{"formula": "AgC4N3", "sg": "Ima2", "case": "B substituting for C (site 3 of 3), 1 in 32", "xc": "rVV10", "net magnetic moment of the simulation cell (spin only) [μ_B]": 0.999, "largest on-site spin moment [μ_B]": 0.165}
{"formula": "Rb2SeCl6", "sg": "Fm-3m", "case": "neutral Rb vacancy, 36-atom cell", "xc": "DFT (LDA)", "net magnetic moment of the simulation cell (spin only) [μ_B]": 0.980, "largest on-site spin moment [μ_B]": 0.040}
{"formula": "tetragonal Bi₂MnS₄", "sg": "#141", "case": "Cd substituting for Bi, 1-in-8 replacement", "xc": "DFT (LDA)", "remark": "doubtful", "net magnetic moment of the simulation cell (spin only) [μ_B]": 0.087, "largest on-site spin moment [μ_B]": 4.161}
{"formula": "monoclinic BaO₈V₃", "sg": "#11", "case": "N substituting for O (site 3 of 6), 1-in-32 replacement", "xc": "DFT-r2SCAN", "net magnetic moment of the simulation cell (spin only) [μ_B]": 3, "largest on-site spin moment [μ_B]": 0.588}